Computed values

crystal	symmetry	case	method	defect formation energy [eV]
HfTiSi2	Pmc21	neutral Ti vacancy (V_Ti), 32-site supercell, all Δμ = 0 relative to the elemental phases	GGA-PBEsol	3.58